DFT results

the reaction TiCl* + H* → Ti* + HCl* on Si-terminated C54-TiSi2(111) was studied in optB88-vdW//rev-vdW-DF2 (remark: this method puts whole depositions too far uphill), where its reaction energy (each species adsorbed separately) equals 2.22 eV.
Within rev-vdW-DF2//r2SCAN+rVV10, Mo(CO)6 adsorbed on bare bixbyite-structured In2O3(111) (not dissociated, surface concentration 0.56E14 cm-2) (remark: not checked against measurements; the gap nearly closes, so it's sensitive to the cell and method; a bond of the surface opens) is found to have an adsorption energy (negative if bound) of -0.66 eV.
Within HSE06-D3//r2SCAN+rVV10, 1,3-dimethylimidazol-2-ylidene adsorbed on α-cristobalite SiO2(101) with 2.4 OSiMe3 and 2.4 OH per nm² (not dissociated, surface concentration 0.61E14 cm-2) (remark: not checked against measurements; distant slab atoms move, so it may depend on the cell's size; one of several forms of this termination) is found to have an adsorption energy (negative if bound) of -1.10 eV.
Within scalar-relativistic PBE0, an isolated neutral Br–Sb atom pair (b = 0 trajectory on the lowest electronic state found, as a function of relative translational energy) (remark: not checked against measurements) is found to have a distance of closest approach (at 1 eV) of 1.951 Å, a distance of closest approach (at 3 eV) of 1.871 Å, a distance of closest approach (at 10 eV) of 1.701 Å, a distance of closest approach (at 30 eV) of 1.475 Å, a distance of closest approach (at 100 eV) of 1.180 Å and a distance of closest approach (at 300 eV) of 0.923 Å.
Within optB88-vdW//r2SCAN+rVV10, tetrakis(dimethylamido)hafnium adsorbed on a full inhibitor layer of chlorotrimethylsilane (bound by SiMe3Cl → SiC3H8Cl* + ½ H2; 1.9 per nm²), less one molecule per cell, on clean Ru(0001) (surface cell area 1.57 nm²) (remark: not checked against measurements; includes a rearrangement of the surface; the inhibitors move aside, over an unknown barrier; the reference layer relaxed to a lower form) is found to have a molecular adsorption energy (negative if bound) of -1.80 eV.
An O atom (bonded to 2 In, 1 Ga and 1 Zn; 3.04 Å from the defect) at an O vacancy holding one H (charge -1; as H on metal; the missing O was bonded to 1 In and 3 Ga; nearest metals Ga at 2.0 Å, Ga at 2.2 Å, Ga at 2.5 Å, In at 2.5 Å and In at 2.9 Å) in InGaZnO4 (amorphous) was studied in HSE06 on r2SCAN geometries (remark: such values missed their lab check; a learned potential made the glass; metals trap two of the electrons, and in HSE06 such forms are almost never as stable as charge +1), where its quadrupole coupling C_Q of ¹⁷O equals 3.75 MHz.
Within r2SCAN+rVV10, regular silicon-oxygen bond near the interface of amorphous SiO2 on amorphous InGaZnO4 (0.1 Å into the amorphous InGaZnO4 from interface 2, total charge 0, reaction: Si-O + H2O → Si-OH + H-O) (remark: one path at one site in one model; not checked against measurements) is found to have a forward barrier of 1.56 eV.
Within transition-state theory on RPBE with r2SCAN+rVV10's prefactor, one Rh atom adsorbed on (2×1)-O/Mo(110) with 1/2 ML O at 3-fold hollow sites (remark: the same calculation in r2SCAN+rVV10 missed its lab check on barriers; the adatom is metastable, as it's lower once it enters or rearranges the surface; the prefactor is assumed, and may be tenfold off) is found to have a rate per path of hopping in the second easiest direction (25 °C) of 5.9e-10 s⁻¹, a rate per path of hopping in the second easiest direction (100 °C) of 1.3e-05 s⁻¹, a rate per path of hopping in the second easiest direction (250 °C) of 1.2 s⁻¹ and a rate per path of hopping in the second easiest direction (400 °C) of 690 s⁻¹.
Within HSE06 hybrid DFT, a chlorine interstitial defect in monoclinic zirconia (P21/c) (chemical potentials referenced to the elemental phases) (remark: a lower state may be missing; not checked against measurements) is found to have a formation energy with Fermi level in mid gap of 3.83 eV, a most stable charge with Fermi level in mid gap of -1 e, a formation energy with Fermi level at valence band top (charge +3) of -0.16 eV, a formation energy with Fermi level at valence band top (charge +1) of 2.55 eV and a formation energy with Fermi level at valence band top (charge -1) of 6.46 eV.
The zinc vacancy complexed with a fluorine-on-oxygen substitution in zinc oxide (ZnO) (most stable geometry for each charge state) was studied in HSEsol (remark: not checked against measurements), where its lowest principal value of the elastic dipole (positive if it expands the crystal) (charge +1, Fermi level at the valence band top) equals 5.3 eV, its middle principal value of the elastic dipole (positive if it expands the crystal) (charge +1, Fermi level at the valence band top) equals 7.4 eV and its highest principal value of the elastic dipole (positive if it expands the crystal) (charge +1, Fermi level at the valence band top) equals 8.5 eV.
Within r2SCAN-D4//PBE0-D3(BJ), the gas-phase reaction Al(C2H5)2I → Al(C2H5)I + C2H5 (remark: not checked against measurements) is found to have a reaction enthalpy at 298 K of 284.9 kJ/mol.
Within r2SCAN+rVV10, HfO2:Cr (Pca2₁, 12.5% cation-site substitution, 3.12% of O sites vacant for charge balance) (stress-free, one Hf28Cr4O62 SQS, monodomain, 1 = long axis, 3 = polarization direction with fluorite as the nonpolar reference) is found to have a clamped-ion piezoelectric constant e33 of 0.47 C/m², an internal-strain part of the piezoelectric constant e33 of -1.61 C/m² and a clamped-ion elastic constant C33 of 448 GPa.
Si–N bond cleavage by H3PO4 together with H3O⁺ in the silicon nitride cluster model SiF3-N(SiH3)2 in aqueous solution (extra explicit H2O: 3, etchant: 1 mol/L, preassociated, mechanism: associative) was studied in LC-ωPBE-D3(BJ)/SMD//B3LYP-D4 (remark: this method missed its lab check), where its Gibbs energy of the reactant complex relative to the separated reactants (25 °C) equals 27.6 kJ/mol, its Gibbs energy of the first transition state relative to the separated reactants (Si-O forms, 25 °C) equals 31.4 kJ/mol, its Gibbs energy of the first intermediate relative to the separated reactants (adduct, 25 °C) equals 14.4 kJ/mol, its Gibbs energy of the second transition state relative to the separated reactants (H transfer, 25 °C) equals 26.7 kJ/mol, its Gibbs energy of the second intermediate relative to the separated reactants (adduct, 25 °C) equals 7.7 kJ/mol and its Gibbs energy of the third transition state relative to the separated reactants (Si-N breaks, 25 °C) equals 28.1 kJ/mol.
Within HSE06 hybrid DFT, a zinc-on-silicon substitution in zinc blende SiGe (F-43m) (chemically ordered alloy, most stable configuration at every charge state) (remark: not checked against measurements) is found to have a relaxation volume (charge 0) of 4.2 Å³, a slope of the formation energy with tensile biaxial strain in the (001) plane (charge 0) of -29 meV/%, a slope of the formation energy with tensile strain under uniaxial stress along [110] (charge 0, minimum over orientations) of -40 meV/% and a slope of the formation energy with tensile strain under uniaxial stress along [110] (charge 0, maximum over orientations) of 13 meV/%.
Within HSE06 hybrid DFT, Y3Ir (Pnma) (relaxed using the r2SCAN functional, c the shortest axis and b the longest) is found to have a mean Fermi velocity of 2.39 ×10⁵ m/s.
Within r2SCAN-D4//ωB97X-D3(BJ), the gas-phase dissociation GaMe2(SiMe3) → GaMe(SiMe3) + CH3 (remark: not checked against measurements) is found to have a bond dissociation energy at 0 K of 2.86 eV.
the gas-phase dissociative ionization e⁻ + Ru(allyl)Cl(CO)3 → RuCl(CO)3 + allyl⁺ + 2 e⁻ was studied in ωB97M-V//ωB97X-D3(BJ) (remark: not checked against measurements), where its thermochemical threshold energy at 0 K equals 10.57 eV.
single Zn atom on unsupported 1H-phase MoS2 monolayer with one substitutional O at an upper-face S site (adsorbed from above) was studied in r2SCAN+rVV10 (remark: this method missed its lab check), where its height above the sheet's mid-plane equals 3.37 Å.
Within RPBE, P on Co's site in CoSi2 (Fm-3m) (remark: not checked against measurements) is found to have a formation energy relative to that of P's most stable site (extreme Co-rich limit, where a native defect costs no energy) of 0.97 eV, a formation energy relative to that of P's most stable site (extreme Si-rich limit, where a native defect costs no energy) of 0.00 eV and a formation energy relative to that of P's most stable site (chemical potentials midway between their two extremes) of 0.29 eV.
A hydrogen interstitial defect complexed with an aluminum-on-hafnium substitution in m-hafnium oxide (charge -1, spin 1/2, about C1 symmetry, nucleus: Hf with 7 O at 2.07 to 2.23 Å, 3.26 Å from the atom with the most spin) was studied in DD-PBE0 on HSE06 geometries (remark: this charge is never the stable one), where its net spin on the atom (in its Voronoi cell) equals 0.142 electrons.
Within r2SCAN with half a core hole, an O atom (of a hydroxyl; neighbours Ga at 1.90 Å (which has 4 O), Zn at 1.99 Å (4 O); H at 0.966 Å; 0.97 Å from the defect) at interstitial H (charge +1; as a hydroxyl; nearest metals Ga at 2.4 Å, Zn at 2.5 Å, Zn at 2.6 Å, Zn at 3.1 Å and Ga at 3.2 Å) in a-InGaZnO (In:Ga:Zn = 5:1:3) (broadening width 1 eV, energies corrected to reproduce the experimental peak in ZnO) (remark: not checked against measurements; a learned potential made the glass; includes a lasting rearrangement of the glass) is found to have a peak cross-section of the O K-edge absorption (1st of 2 peaks) of 1.37 Mb and a peak cross-section of the O K-edge absorption (2nd of 2 peaks) of 0.55 Mb.
Within transition-state theory on ωB97M(2)//PBE0-D3(BJ), the gas-phase reaction B(OiPr)3 → B(OH)(OiPr)2 + propene (remark: not checked against measurements) is found to have a log10 of the high-pressure rate constant in s⁻¹ (200 °C) of -15.3, a log10 of the high-pressure rate constant in s⁻¹ (300 °C) of -10.2 and a log10 of the high-pressure rate constant in s⁻¹ (400 °C) of -6.6.
a freestanding HfO2 membrane with (-111) faces and 6 cation layers, derived from the monoclinic P21/c polymorph (bare, doped with 1 Y for Hf and 1 interstitial H per 44 Å² cell, dopants in the second cation layer) was studied in LDA on r2SCAN+rVV10 geometries (remark: the same calculation in r2SCAN+rVV10 missed its lab check), where its segregation energy from the film's middle (negative if favorable) equals 0.003 eV per Y.
Within r2SCAN-D4//ωB97X-D3(BJ), the gas-phase dissociative ionization e⁻ + SH(NMe2) → SH⁺ + NMe2 + 2 e⁻ (remark: not checked against measurements) is found to have a thermochemical threshold energy at 0 K of 12.64 eV.